DFT results

Q: What does DFT (r2SCAN) give for S GB diffusion, Σ5 (001) twist boundary in fcc Ir (remark: this method missed its lab check)?
A: The segregation energy, E$_{seg}$, with respect to the most stable bulk site in Ir (negative for attraction) is -1.74 eV.